DFT results

Crystal	Case	Functional	Remark	Initial-state energy relative to the isolated neutral dangling bond and gas-phase HF [eV]	Relative energy of the final state (zero: separated neutral dangling bond and HF gas molecule) [eV]	E(separated products) − E(separated reactants) [eV]
Ge_2Si≡Ge• near SiO₂ on relaxed Si₀.₂₅Ge₀.₇₅(001)	0.5 Å into the Si0.25Ge0.75 from interface 2, total charge 0, reaction: Ge• + HF → Ge-F + H	LC-ωPBE	one path at one site in one model; not checked against measurements	-0.13	1.18	1.13